DFT results

O8Si3Sn (C2/m) by PBEsol => harmonic mean of the directional hole effective masses 1.314 m0
LiNaO6Ta2 (Pmm2) by MACE-MPA-0 (machine-learned potential) => G_VRH 70.29 GPa, aggregate Young's modulus Y (VRH) 181.5 GPa, Poisson's ratio (Voigt–Reuss–Hill average) 0.291, speed of sound (longitudinal, polycrystalline) 6.127 km s⁻¹, polycrystalline transverse sound velocity 3.326 km s⁻¹, Debye temperature ΘD from the average sound velocity 472.9 K
Co2O4Si (Fd-3m), -1% uniaxial strain along [001] by PBE => total magnetic moment per atom 0.86 Bohr magnetons per atom
STe3W2, 2D form, -1.5% biaxial strain in its plane by r2SCAN (remark: doubtful) => conduction band minimum below the vacuum level 3.76 eV
Al6NbW (Cmmm) by r2SCAN => theoretical band-gap energy 0.00 eV
CO6Si2 (C2), +1% uniaxial strain along [010] by HSE06@PBE => theoretical smallest direct gap 8.184 eV
Al2PBr (R3m), on the lattice of Ga2PBr by PBE+D3(BJ) => lowest optical phonon frequency at Γ (imaginary shown as negative) 49.02 cm-1
B2CoNi3 (Fmm2) by PBEsol => electronic DOS in a window of about ±0.2 eV centered on the Fermi energy 0.726 states/eV per atom, degree of spin polarisation around EF -14.90 %, largest on-site spin moment 0.538 μB
BaO6SnSrZr (P4/mmm) by PBEsol => enthalpy of formation -2.86 eV/atom
GaN2Y (P4/mmm) by PBEsol (remark: doubtful) => electronic DOS in a window of about ±0.2 eV centered on the Fermi energy 0.141 states/eV per atom
Ge2Ni3PtSi2 (Pm), +0.5% uniaxial strain along [010] by PBEsol => electronic DOS in a window of about ±0.4 eV centered on the Fermi energy 0.301 states/eV per atom, strain-induced change in total energy 0.171 meV atom⁻¹, applied uniaxial stress (σ > 0 for tension) 0.558 GPa
GeSi7 (Amm2), -1% biaxial strain in the (100) plane by PBE0 (remark: doubtful: the step to a band edge, which was taken from another method's bands, may not hold here) => theoretical band-gap energy 1.71 eV
Mn3Co3Ga2 (R-3m) by PBE (remark: doubtful) => theoretical band-gap energy 0.00 eV
Bi2IO4Pr (P4/mmm), at 16 GPa by r2SCAN => total magnetic moment per atom 0.24 Bohr magnetons per atom
CaO6SrTiZr (I-4), -2% uniaxial strain along [100] by rigid-ion Morse (force field) => volume per atom 12.6 Å3/atom
Ge2S3Sc2Se2 (P3m1), -0.5% biaxial strain in the (0001) plane by rVV10 => theoretical smallest direct gap 1.005 eV